DFT results

crystal; space group; method; remark; highest-frequency Γ mode without LO–TO splitting [cm⁻¹]
TaWRuNi5; Amm2, No. 38; MACE-MPA-0 (machine-learned potential); without LO-TO splitting; 214